DFT results

According to optB88-vdW//r2SCAN+rVV10, the reaction [C6H5S]* + Hf(NMe2)4 → NMe2* + [C6H5S]Hf(NMe2)3 (Hf(NMe2)4 = tetrakis(dimethylamido)hafnium) at a full inhibitor layer of benzenethiol (bound by PhSH + OH* → C6H5S* + H2O; 4.2 per nm²) on amorphous HfO2 with 6.7 OH/nm² (1.19 nm² cell) (remark: not checked against measurements; from a constrained structure, not a true saddle; one patch of a glass that a learned potential made) has a transition-state level, with the zero of energy at the separated reactants of 1.35 eV and an activation energy Ea referenced to the adsorbed state of 2.35 eV.
According to rev-vdW-DF2, the reaction CH* → C* + H* on Si-terminated ZrSi2(021) (axes c < a < b) (remark: not checked against measurements) has a reaction energy with each species adsorbed separately of 0.10 eV.
According to transition-state theory on ωB97M-V//r2SCAN+rVV10, the reaction C4H9S* + H2 → BuSH + H* at a full inhibitor layer of butanethiol (bound by BuSH + OH* → C4H9S* + H2O; 5.6 per nm²) on Cu2O(100) with 5.6 bridging OH/nm² (model of native copper oxide) (1.43 nm² cell, gas at 10 Pa) (remark: r2SCAN+rVV10 missed its lab check on layers' densities and losses; a higher saddle may lie on the way) has a lg(k_rev/s⁻¹), T = 250 °C of 6.0 and a log10 of the probability of reaction per gas-surface collision at 250 °C of -22.3.
According to scalar-relativistic LDA, an isolated pair of neutral Te and Cs atoms (lowest electronic state found, relative to the separate atoms) (remark: not checked against measurements) has a two-body interaction energy at 2.4 Å separation of -0.295 eV, a two-body interaction energy at 2.6 Å separation of -1.682 eV and a two-body interaction energy at 2.8 Å separation of -2.331 eV.
At the LC-ωPBE-D3(BJ)/SMD//B3LYP-D4 with no outer waters level, the aqueous equilibrium [SiO(OH)3]⁻ + C2H5NO2 ⇌ [Si(C2H3NO2)(OH)3]⁻ + H2O (ligand, in any protonation state: acetohydroxamate) (remark: not checked against measurements, and ωB97M-V/SMD's mean absolute error on binding constants is 8.1 log units) shows a logarithmic equilibrium constant log K at 25 °C of 3.5.
According to r2SCAN+rVV10, Gd-doped tetragonal (P42/nmc) Hf0.5Zr0.5O2 with Gd on 12.5% of cation sites and compensating vacancies on 3.12% of O sites (clamped to the polar phase's (001) plane at +2% biaxial strain, in its own lowest orientation, one quasi-random Hf14Zr14Gd4O62 cell) (remark: this method missed its lab check; the tetragonal cell is distorted, and is tetragonal only on average) has a direction-averaged clamped-strain static permittivity of 29.7, an out-of-plane static permittivity at fixed strain, fourfold axis in plane of 30.5, a smallest principal component of the clamped static dielectric tensor of 24.4, a second-largest principal static permittivity at constant strain of 29.5 and a largest principal static dielectric constant at fixed strain of 35.3.
According to r2SCAN-D4//ωB97X-D3(BJ), the gas-phase dissociative electron attachment e⁻ + TeH(CF3) → Te(CF3) + H⁻ (remark: not checked against measurements) has a minimum energy thermochemically required for the reaction at 0 K of 2.03 eV.
At the r2SCAN+rVV10 level, atomic N adsorbed on α-cristobalite SiO2(101) with 4.9 Si-CH3 per nm² (coverage 0.61 per nm²) (remark: at best metastable, as a reacted form is lower in r2SCAN+rVV10) shows a minimum non-bonding separation of adsorbate N from surface H of 2.61 angstrom.
According to PBEsol on rescaled r2SCAN geometries (VASP), substitutional C on the Ge site at the (111) intrinsic stacking fault in Ge [Fd-3m] (charge 0) (remark: not checked against measurements) has a segregation energy at the site closest to the fault plane (negative = bound) of 0.024 eV and a segregation energy at the lowest-energy site near the fault (negative = bound) of -0.009 eV.
At the ωB97M-V//ωB97X-D3(BJ) level, the process e⁻ + Ir(PF3)2 → Ir(PF3)⁻ + PF3 (DEA, gas phase) (remark: not checked against measurements; a ground state's spin is unsure) shows a minimum energy thermochemically required for the reaction at 0 K of 0.41 eV.
At the DFT (r2SCAN) level, amorphous Ga2O3 containing an O_i defect (mean over sites) (remark: a learned potential made the glass; not checked against measurements, and a related check on crystals missed) shows a (0/2−) level relative to the valence band maximum of 0.99 eV.
According to r2SCAN+rVV10, diethylzinc on clean Pt(111) (coverage 0.94 per nm², reacted: split into ZnC2H5 (on Pt) and C2H5 (on Pt), 1 Zn-C bond opened) (remark: this method missed its lab check) has a ΔE_ads, reactive, from the gas phase (exothermic < 0) of -3.33 eV.